Simulation summary

| Compound | Symmetry | Functional | Largest squared coupling factor of the longitudinal thickness mode [%] | Largest d33 over all crystal orientations [pC/N] | Maximum longitudinal piezoelectric stress coefficient [C m⁻²] | Maximum effective transverse piezoelectric coefficient e31,f [C m⁻²] | Largest g33 over all crystal orientations [mV m/N] | (e31,f²/ε)_max [GPa] |
|---|---|---|---|---|---|---|---|---|
| ordered Mg0.75Zn0.25Te | #215 | r2SCAN+rVV10 | 0.3 | 2.9 | 0.12 | 0.11 | 40.1 | 0.2 |
| Li2ZnGeO4 | #7 | r2SCAN+rVV10 | 8.8 | 9.2 | 0.98 | 0.81 | 123.7 | 9.7 |